Q: What does r2SCAN+rVV10 shifted to the HSE06 gap give for C₁₀H₁₄N₂O₄ [P1̄]?
A: The n_∞ is 1.89, the electronic part of the relative permittivity (ε_el) is 3.58, the real part of the complex refractive index at 589 nm is 2.13, the long-wavelength birefringence is 0.709, the optical anisotropy Δn (589 nm) is 1.129 and the direct absorption onset at α = 1 μm⁻¹ is 2.30 eV.